When Sc_Si-O_i in 4H-SiC [P6_3mc, No. 186] (4H polytype, charge 0, spin 1/2, on the quasi-cubic site of Si, about Cs symmetry, nucleus: C with 3 Si at 1.82 to 1.84 Å and 1 Sc at 2.11 Å, 3.18 Å from the atom with the most spin) is calculated with hybrid DFT (HSE06), the smallest-magnitude principal value of the ¹³C hyperfine tensor is 1.52 MHz, the ¹³C hyperfine tensor eigenvalue with the second-largest absolute value is 1.69 MHz, the largest-magnitude principal value of the ¹³C hyperfine tensor is 12.0 MHz and the core-polarization contribution to the ¹³C isotropic hyperfine coupling constant is -3.01 MHz.